Calculated properties

compound; symmetry; system; functional; remark; result
CuO; P42/mmc; point defect As_Cu, 1 in every 16 substituted; DFT-HSE06; -; electronic DOS in a window of about ±0.4 eV centered on the Fermi energy 0.407 states/eV per atom
VMoAs4; Cm; P substituting for As (next to 3 As, 2 Mo and 1 V), 1 in 24; DFT-HSE06; -; electronic DOS in a window of about ±0.4 eV centered on the Fermi energy 0.309 states/eV per atom
AgCu2Cl4; P-42m; neutral Cu vacancy, 28-atom cell; DFT-HSE06; doubtful: the cells may be in different spin or electronic states, so their differences needn't come from the stated change; "electronic DOS in a window of about ±0.4 eV centered on the Fermi energy 0.147 states/eV per atom; spin polarization near the Fermi level -65.02 %; largest atomic spin magnetic moment 0.654 Bohr magnetons"
IrB; Cmcm; -; BEEF-vdW; -; electronic DOS in a window of about ±0.4 eV centered on the Fermi energy 0.134 states/eV per atom
pseudolyonsite (V2Cu3O8); -; point defect Si_V, 1 in every 4 substituted; DFT-PBEsol; "not the ground state; doubtful: the moment doesn't fit the electron count, so bands are partly filled on this k-mesh"; "electronic DOS in a window of about ±0.4 eV centered on the Fermi energy 0.306 states/eV per atom; spin polarization near the Fermi level 0.26 %; net spin magnetic moment per cell 4.84 Bohr magnetons; largest atomic spin magnetic moment 0.525 Bohr magnetons"
W2NbZrN4; P-6m2; neutral point defect V_N (next to 3 W and 3 Zr), simulation box of 32 atoms; r²SCAN+SOC; -; electronic DOS in a window of about ±0.4 eV centered on the Fermi energy 0.318 states/eV per atom
Ir6Zr2HfSc3; Cmmm; -; DFT (LDA); -; electronic DOS in a window of about ±0.4 eV centered on the Fermi energy 0.606 states/eV per atom
Ca3Mg4La; P4/mmm; neutral Mg vacancy (next to 4 Ca and 4 La), 32-atom cell; rev-vdW-DF2; -; electronic DOS in a window of about ±0.4 eV centered on the Fermi energy 0.987 states/eV per atom
IrPt4Ni7; P-3m1; Co substituting for Ni (site 1 of 4), 3.57% Co; DFT-PBEsol; -; "electronic DOS in a window of about ±0.4 eV centered on the Fermi energy 1.450 states/eV per atom; spin polarization near the Fermi level -43.80 %; net spin magnetic moment per cell 21.06 Bohr magnetons; largest atomic spin magnetic moment 1.956 Bohr magnetons"
CuSc2Se; P21/m; point defect S_Se, 1 in every 8 substituted; DFT-r2SCAN; -; electronic DOS in a window of about ±0.4 eV centered on the Fermi energy 0.634 states/eV per atom
SrAuAs; P-6m2; -; DFT-r2SCAN; -; electronic DOS in a window of about ±0.4 eV centered on the Fermi energy 0.115 states/eV per atom
PdRuZr4; P4/mmm; neutral point defect V_Ru, simulation box of 24 atoms; GAM; -; electronic DOS in a window of about ±0.4 eV centered on the Fermi energy 0.903 states/eV per atom
Cu4Ag5; R3; point defect Cd_Ag (site 1 of 3), 1 in every 20 substituted; DFT-r2SCAN; -; electronic DOS in a window of about ±0.4 eV centered on the Fermi energy 0.269 states/eV per atom
Al4Co; I4/mmm; -; DFT-r2SCAN; -; electronic DOS in a window of about ±0.4 eV centered on the Fermi energy 0.407 states/eV per atom
Ta2W3S8Se2; P1; V substituting for Ta (site 2 of 2), 1 in 4; rVV10; -; electronic DOS in a window of about ±0.4 eV centered on the Fermi energy 0.307 states/eV per atom
WAs4; C2/c; -; v2-sregTM; -; electronic DOS in a window of about ±0.4 eV centered on the Fermi energy 0.272 states/eV per atom
TaCr2MnO8; Cmmm; -; DFT (LDA); not the ground state; "electronic DOS in a window of about ±0.4 eV centered on the Fermi energy 0.445 states/eV per atom; spin polarization near the Fermi level 31.72 %; largest atomic spin magnetic moment 2.671 Bohr magnetons"
Ti4Co7Ge6; Im-3m; -; AM05; -; electronic DOS in a window of about ±0.4 eV centered on the Fermi energy 0.774 states/eV per atom
ordered Sc3AsTe1.5Se0.5; P-1; -; DFT-r2SCAN; -; electronic DOS in a window of about ±0.4 eV centered on the Fermi energy 0.509 states/eV per atom
NiPdSb; F-43m; point defect Ge_Sb, 1 in every 8 substituted; DFT-HSE06; -; electronic DOS in a window of about ±0.4 eV centered on the Fermi energy 0.465 states/eV per atom
SnPt2Sb3; Pm; -; DFT-HSE06; -; electronic DOS in a window of about ±0.4 eV centered on the Fermi energy 0.203 states/eV per atom
GaY4N3; P63/mmc; -; HISS; -; electronic DOS in a window of about ±0.4 eV centered on the Fermi energy 0.189 states/eV per atom
CoHfSi; Pnma; point defect Bi_Co, 1 in every 8 substituted; r²SCAN+rVV10; -; electronic DOS in a window of about ±0.4 eV centered on the Fermi energy 0.546 states/eV per atom
Ca2Ni3P4; P-4m2; neutral Ca vacancy, 36-atom cell; DFT-r2SCAN; -; electronic DOS in a window of about ±0.4 eV centered on the Fermi energy 0.533 states/eV per atom
PtSr2NSb; P4/mmm; point defect In_Sb, 1 in every 6 substituted; DFT-r2SCAN; -; electronic DOS in a window of about ±0.4 eV centered on the Fermi energy 0.297 states/eV per atom
Ta2TiC2; C2/c; point defect N_C, 1 in every 12 substituted; DFT-PBEsol; -; electronic DOS in a window of about ±0.4 eV centered on the Fermi energy 0.488 states/eV per atom
A15 V3Ge; -; point defect As_Ge, 1 in every 8 substituted; DFT (LDA); -; electronic DOS in a window of about ±0.4 eV centered on the Fermi energy 1.269 states/eV per atom
AlZn2PdPt2Ti3; Amm2; point defect Mn_Ti (site 1 of 2), dopant: Mn, 16.7%; DFT-PBEsol; -; "electronic DOS in a window of about ±0.4 eV centered on the Fermi energy 0.658 states/eV per atom; spin polarization near the Fermi level 6.39 %; net spin magnetic moment per cell 2.217 Bohr magnetons; largest atomic spin magnetic moment 3.194 Bohr magnetons"
NbW3S8; Pm; Bi substituting for S (site 7 of 8), 1 in 32; DFT-r2SCAN; -; electronic DOS in a window of about ±0.4 eV centered on the Fermi energy 0.255 states/eV per atom
Mg4IrRhGe2; P-6m2; -; rev-vdW-DF2; doubtful; electronic DOS in a window of about ±0.4 eV centered on the Fermi energy 0.279 states/eV per atom
V12Al3Ge; Pmmm; Zn substituting for Al (site 2 of 2), 1 in 6; optB88-vdW; -; electronic DOS in a window of about ±0.4 eV centered on the Fermi energy 1.360 states/eV per atom
VNbN2; P-6m2; point defect B_N (next to 6 V), 1 in every 24 substituted; TM; -; electronic DOS in a window of about ±0.4 eV centered on the Fermi energy 0.371 states/eV per atom